Calculated properties

Li1 Na1 Nb2 O6 (R3, #146), -1.6% biaxial strain in the (0001) plane
functional: DFT-PBE
strain normal to the (0001) plane: 0.895 %

Ge2 Sb1 Te5 V1 (P3m1, #156), +0.8% biaxial strain in the (0001) plane
functional: rev-vdW-DF2
strain normal to the (0001) plane: -0.743 %

Ge2 Pb1 Sn1 Te5 (P3m1, #156), +1% biaxial strain in the (0001) plane
functional: rev-vdW-DF2
strain normal to the (0001) plane: -1.381 %

S3 Se5 Sn3 Ti1 (P3m1, #156), -0.5% biaxial strain in the (0001) plane
functional: PBE+D3(BJ)
strain normal to the (0001) plane: 0.405 %

Hf2Ti2AlN3 (P63/mmc), -1% biaxial strain in the (0001) plane
functional: DFT (r2SCAN)
strain normal to the (0001) plane: 0.675 %

Cd1 Hg1 Se1 Te1 (R3m, #160), +2% biaxial strain in the (0001) plane
functional: DFT-PBE
strain normal to the (0001) plane: -1.526 %

C1 Ge1 Si4 (P3m1, #156), +2% biaxial strain in the (0001) plane
functional: DFT-PBEsol
strain normal to the (0001) plane: -0.900 %

Pt2 Si3 (P6₃/mmc, #194), -1.5% biaxial strain in the (0001) plane
functional: DFT-PBE
strain normal to the (0001) plane: 0.945 %

Se1 Tl1 (P6₃/mmc, #194), +1% biaxial strain in the (0001) plane
functional: DFT (r2SCAN)
strain normal to the (0001) plane: -0.899 %

Se8 Sn3 Zr1 (P3̄m1, #164), -1.5% biaxial strain in the (0001) plane
functional: rVV10
strain normal to the (0001) plane: 1.451 %

As2 In5 P1 Sb2 (R3m, #160), -1% biaxial strain in the (0001) plane
functional: DFT-PBE
strain normal to the (0001) plane: 0.586 %

Al2 N3 Sc1 (P3m1, #156), +1% biaxial strain in the (0001) plane
functional: DFT-PBEsol
strain normal to the (0001) plane: -0.496 %

α-Ta₂C (P3̄m1, #164), -2% biaxial strain in the (0001) plane
functional: DFT-PBEsol
strain normal to the (0001) plane: 1.214 %

Ru3SiGe4 (P3m1), -0.75% biaxial strain in the (0001) plane
functional: DFT (r2SCAN)
strain normal to the (0001) plane: 0.665 %

1T-HfSe₂ (P3̄m1, #164), +0.5% biaxial strain in the (0001) plane
functional: PBE+D3(BJ)
strain normal to the (0001) plane: -0.198 %

CrGaO3 (R32), +1.5% biaxial strain in the (0001) plane
functional: DFT-PBEsol
strain normal to the (0001) plane: -1.509 %

Ga1 In1 O3 (R32, #155), +2% biaxial strain in the (0001) plane
functional: DFT-PBEsol
strain normal to the (0001) plane: -1.814 %

Ge1 Sn1 (P3m1, #156), -1.2% biaxial strain in the (0001) plane
functional: DFT-PBEsol
strain normal to the (0001) plane: 0.757 %

Al1 Cu1 (P6̄m2, #187), +1.6% biaxial strain in the (0001) plane
functional: DFT (LDA)
strain normal to the (0001) plane: -1.104 %

Pt2HgTe3 (P-3m1), -3% biaxial strain in the (0001) plane
functional: DFT (r2SCAN)
strain normal to the (0001) plane: 3.279 %

L11 PtPd, -3% biaxial strain in the (0001) plane
functional: DFT-PBEsol
strain normal to the (0001) plane: 3.285 %

Hg1 Te1 (P3₂21, #154), +0.75% biaxial strain in the (0001) plane
functional: DFT-PBEsol
strain normal to the (0001) plane: -0.673 %

Ge3 Si5 (P3m1, #156), -3% biaxial strain in the (0001) plane
functional: DFT-PBE
strain normal to the (0001) plane: 1.006 %

Ge2 Sb1 V1 (R3m, #160), +2.4% biaxial strain in the (0001) plane
functional: DFT-PBEsol
strain normal to the (0001) plane: -1.631 %

Mg2 S3 Se1 Zn2 (P3m1, #156), -1.6% biaxial strain in the (0001) plane
functional: DFT-PBEsol
strain normal to the (0001) plane: 1.256 %

C3 Ge1 Si3 Sn1 (P3m1, #156), +1% biaxial strain in the (0001) plane
functional: rev-vdW-DF2
strain normal to the (0001) plane: -0.163 %

Cd1 Mg1 O3 Zn1 (P3m1, #156), +1% biaxial strain in the (0001) plane
functional: DFT-PBEsol
strain normal to the (0001) plane: -1.119 %

C5 Mo2 Ta2 W1 (P3m1, #156), +1% biaxial strain in the (0001) plane
functional: DFT-PBEsol
strain normal to the (0001) plane: -0.389 %

MgZn7S6Se2 (P3m1), +3% biaxial strain in the (0001) plane
functional: DFT (r2SCAN)
strain normal to the (0001) plane: -1.845 %

ZrSnSSe3 (P3m1), +1% biaxial strain in the (0001) plane
functional: PBE+D3(BJ)
strain normal to the (0001) plane: -0.597 %

Al5 In1 N5 Sb1 (P3m1, #156), +1% biaxial strain in the (0001) plane
functional: DFT-PBEsol
strain normal to the (0001) plane: -0.868 %

Al1 C2 Cu1 O6 (R3̄, #148), +1.5% biaxial strain in the (0001) plane
functional: DFT-PBEsol
strain normal to the (0001) plane: -1.352 %